Within r2SCAN, Ir10MoV [Imm2] is found to have an average volume per atom of 14 Å^3/atom.
AlCoNb [P63/mmc] was studied in r2SCAN, where its formation energy equals -0.3 eV/atom.